Simulation summary

Within MS0, TiIrZnAl [F-43m] (-2% uniaxial strain along [111]) is found to have a strain energy of 6.449 meV atom⁻¹ and a stress along the uniaxial loading direction (positive for tension) of -6.663 GPa.
monoclinic AlIn3NP3 [Cm] (+1.2% shear strain between [100] and [010]) was studied in DFT-PBEsol, where its strain energy equals 0.276 meV atom⁻¹ and its tangential stress equals 0.349 GPa.
monoclinic CdMg3S2Te2 [Pm] (+1.5% biaxial strain in the (001) plane) was studied in DFT-PBEsol, where its strain energy equals 2.953 meV atom⁻¹ and its half-trace of the in-plane stress tensor (compression negative) equals 1.111 GPa.
Within DFT-r2SCAN, SrClBr [R-3m] (-1% biaxial strain in the (11-20) plane) is found to have a strain energy of 0.909 meV atom⁻¹ and a half-trace of the in-plane stress tensor (compression negative) of -0.475 GPa.
Within OFR2, monoclinic Mg2ZnCdTe4 [Pm] (-1.2% biaxial strain in the (001) plane) is found to have a strain energy of 2.309 meV atom⁻¹ and a half-trace of the in-plane stress tensor (compression negative) of -0.795 GPa.
Within DFT-PBEsol, monoclinic CdSnS2 [C2/m] (+2.4% biaxial strain in the (001) plane, other dimensions held) is found to have a strain energy of 12.01 meV atom⁻¹ and a half-trace of the in-plane stress tensor (compression negative) of 3.469 GPa.
Within DFT-PBEsol, tetragonal Ga6P2As3Sb [P-4m2] (+3% biaxial strain in the (001) plane, other dimensions held) is found to have a strain energy of 19.08 meV atom⁻¹ and a half-trace of the in-plane stress tensor (compression negative) of 4.202 GPa.
Within r2SCAN+D3(BJ), monoclinic In3GaSe3S [Cm] (+1% uniaxial strain along [001]) is found to have a strain energy of 0.587 meV atom⁻¹ and a stress along the uniaxial loading direction (positive for tension) of 0.687 GPa.
Within DFT-HSE06, orthorhombic Si4GeSn3 [Pmm2] (+1.6% biaxial strain in the (010) plane, other dimensions held) is found to have a strain energy of 6.853 meV atom⁻¹ and a half-trace of the in-plane stress tensor (compression negative) of 2.590 GPa.
cubic Cs2NaRhF6 [Fm-3m] (+3% biaxial strain in the (001) plane) was studied in DFT (LDA), where its strain energy equals 7.330 meV atom⁻¹ and its half-trace of the in-plane stress tensor (compression negative) equals 2.430 GPa.
β-Sn [I41/amd] (-1.2% uniaxial strain along [100]) was studied in GFN1-xTB (tight binding) (remark: doubtful), where its strain energy equals -107.0 meV atom⁻¹ and its stress along the uniaxial loading direction (positive for tension) equals 12.00 GPa.
trigonal MoSiGe [P3212] (+0.75% biaxial strain in the (0001) plane) was studied in PET-MAD-S 1.6 (machine-learned potential), where its strain energy equals 1.568 meV atom⁻¹ and its half-trace of the in-plane stress tensor (compression negative) equals 2.323 GPa.
Within PET-MAD-S 1.6 (machine-learned potential), scheelite SrWO4 [I41/a] (+1.6% uniaxial strain along [110], other dimensions held) is found to have a strain energy of 1.523 meV atom⁻¹ and a stress along the uniaxial loading direction (positive for tension) of 2.038 GPa.
Within CHGNet 0.3.0 (machine-learned potential), cubic Y2ZnIn [Fm-3m] (+0.5% biaxial strain in the (110) plane) is found to have a strain energy of 0.158 meV atom⁻¹ and a half-trace of the in-plane stress tensor (compression negative) of 0.193 GPa.
Within SevenNet-l3i5 (machine-learned potential), orthorhombic VCrPt4 [Pmmm] (-3% uniaxial strain along [010]) is found to have a strain energy of 2.156 meV atom⁻¹ and a stress along the uniaxial loading direction (positive for tension) of -1.348 GPa.
tetragonal Zr3GeO8 [I-42m] (+1.5% shear strain between [001] and [110]) was studied in MS0, where its strain energy equals 0.232 meV atom⁻¹ and its tangential stress equals 0.449 GPa.
c-BP (-3.6% uniaxial strain along [001], other dimensions held) was studied in DFT-PBEsol, where its strain energy equals 16.59 meV atom⁻¹ and its stress along the uniaxial loading direction (positive for tension) equals -12.91 GPa.
triclinic In2AlGaSe4 [P1] (+1.6% biaxial strain in the (001) plane, other dimensions held) was studied in PET-MAD-S 1.6 (machine-learned potential), where its strain energy equals 2.424 meV atom⁻¹ and its half-trace of the in-plane stress tensor (compression negative) equals 0.852 GPa.
Within PET-MAD-S 1.6+D3(BJ) (machine-learned potential), In3GaTe2Se2 [R3m] (+2.25% shear strain between [1-100] and [11-20]) is found to have a strain energy of 0.941 meV atom⁻¹ and a tangential stress of 0.464 GPa.
Within DFT-r2SCAN, tetragonal In4GaAs4Sb [I-4m2] (+1.5% biaxial strain in the (001) plane) is found to have a strain energy of 3.060 meV atom⁻¹ and a half-trace of the in-plane stress tensor (compression negative) of 1.129 GPa.
anatase (TiO2) (-1% biaxial strain in the (100) plane) was studied in GFN1-xTB (tight binding), where its strain energy equals 0.784 meV atom⁻¹ and its half-trace of the in-plane stress tensor (compression negative) equals -1.247 GPa.
scheelite-type CaMoO4 [I41/a] (+1% biaxial strain in the (110) plane) was studied in MACE-MPA-0 (machine-learned potential), where its strain energy equals 0.980 meV atom⁻¹ and its half-trace of the in-plane stress tensor (compression negative) equals 1.127 GPa.
tetragonal AuGaTe2 [I-42d] (+3.6% uniaxial strain along [110], other dimensions held) was studied in MACE-MPA-0 (machine-learned potential), where its strain energy equals 8.333 meV atom⁻¹ and its stress along the uniaxial loading direction (positive for tension) equals 2.317 GPa.
Within PET-OMAD-S (machine-learned potential), tetragonal Si4C3Ge [I-42m] (+0.8% uniaxial strain along [001]) is found to have a strain energy of 0.530 meV atom⁻¹ and a stress along the uniaxial loading direction (positive for tension) of 1.693 GPa.
Within DFT-r2SCAN, BaAlGaB2O7 [R3] (-1.2% uniaxial strain along [11-20]) is found to have a strain energy of 0.732 meV atom⁻¹ and a stress along the uniaxial loading direction (positive for tension) of -1.328 GPa.
monoclinic CaGe4O9 [C2] (+1% biaxial strain in the (010) plane) was studied in rigid-ion Morse (force field), where its strain energy equals 1.815 meV atom⁻¹ and its half-trace of the in-plane stress tensor (compression negative) equals 2.276 GPa.
Within r2SCAN+D3(BJ), monoclinic As2Se3 [C2/m] (-1.5% uniaxial strain along [010], other dimensions held) is found to have a strain energy of 1.940 meV atom⁻¹ and a stress along the uniaxial loading direction (positive for tension) of -1.757 GPa.
monoclinic Pb2ZrTiO6 [Cm] (-4.5% biaxial strain in the (010) plane, other dimensions held) was studied in MACE-MPA-0 (machine-learned potential), where its strain energy equals 51.16 meV atom⁻¹ and its half-trace of the in-plane stress tensor (compression negative) equals -14.26 GPa.
tetragonal Sn3Si7 [I-4m2] (+1.5% uniaxial strain along [110]) was studied in DFT-r2SCAN, where its strain energy equals 1.585 meV atom⁻¹ and its stress along the uniaxial loading direction (positive for tension) equals 1.444 GPa.
Within MACE-MPA-0 (machine-learned potential), tetragonal InAl2NP2 [I-4m2] (-3% uniaxial strain along [001]) is found to have a strain energy of 3.385 meV atom⁻¹ and a stress along the uniaxial loading direction (positive for tension) of -2.018 GPa.
Within SevenNet-l3i5 (machine-learned potential), TiAs [P63/mmc] (+3% uniaxial strain along [11-20]) is found to have a strain energy of 3.865 meV atom⁻¹ and a stress along the uniaxial loading direction (positive for tension) of 2.347 GPa.
Within Tersoff (force field), rhombohedral Ge3Si7 [R3m] (-0.75% biaxial strain in the (0001) plane) is found to have a strain energy of 1.529 meV atom⁻¹ and a half-trace of the in-plane stress tensor (compression negative) of -1.584 GPa.